Computed values

Calculations on Fe2CoNi [P4/mmm] with PBE (remark: doubtful: it includes the strain energy of another functional's geometry) yield a heat of formation of 0.00 eV per atom.
Calculations on a sheet of TiSn<sub>2</sub>S<sub>3</sub>Se<sub>3</sub> [#146] (layer count 3) with r2SCAN+D3(BJ) yield a mean nearest-neighbor separation of 2.527 angstrom, a thickness t measured between outermost atomic centres of 15.05 angstrom and an average interlayer distance d of 6.048 angstrom.
Calculations on a sheet of silver fluorosulfate [#12] (layer count 2) with HSE06@PBE yield an electron affinity χ of 4.14 eV.
Calculations on a neutral Te vacancy in Bi2Te2Se [R-3m] (35-atom cell, from the pure elements) with PBE+D3(BJ) yield a formation energy E<sub>f</sub> of 1.60 eV.